Compound  Space group  Method  Best power factor with electrons, as a mean over directions, by a model fitted to full matrix elements [μW/(cm K²)]
4H-silicon carbide  P6_3mc, No. 186  a model fitted to full electron-phonon transport (PBEsol, on bands fitted to HSE06's)  83